amorphous Si3N4 with NH2 and NH surface densities of 4.3 and 4.3 nm⁻², respectively, surface N atom (bonded to 2 H and Si, and to In of the adsorbate; 0.9 Å below the adsorbate-free surface's top heavy atom) beside intact adsorbed InMe3, adsorbate coverage of 0.86 per nm² | r2SCAN ΔSCF on r2SCAN+rVV10 geometries (remark: its lab check passed, but had no case like this; one small patch, and a learned potential made the glass; the surface is metastable, as it has a lower form; at best metastable, as a reacted form is lower) | N 1s core ionization energy (relative to the vacuum level of the surface with no adsorbate, calibrated using one experimental peak): 402.85 eV | N 1s binding energy shift relative to the substrate peak: 1.83 eV | initial-state N 1s chemical shift referenced to the substrate signal: 1.31 eV | screening component of the substrate-referenced nitrogen 1s binding-energy shift: 0.52 eV
α-cristobalite SiO2(101) with 4.9 single silanols per nm², N atom (in C2H8NOSi; bonded to 2 C and Si) of the adsorbed product of the step O-SiH(NMe2)2* + H2O → O-SiH(NMe2)(OH)* + HNMe2 (earlier: SiH(NMe2)3 binds at O-H and loses NMe2 as HNMe2), coverage 0.61 per nm² | r2SCAN ΔSCF on r2SCAN+rVV10 geometries (remark: its lab check passed, but had no case like this; the product may have lower forms) | N 1s core ionization energy (relative to the vacuum level of the surface with no adsorbate, calibrated using one experimental peak): 404.22 eV